Calculated properties

formula; space group; functional; elastic modulus C44 [GPa]; VRH Poisson's ratio; polycrystalline longitudinal sound velocity [km/s]; polycrystalline transverse sound velocity [km/s]; ΘD (elastic) [K]
ordered Ta₀.₂Nb₀.₈Mo; P4/mmm; SevenNet-l3i5 (machine-learned potential); 41.35; 0.407; 5.285; 2.094; 274.5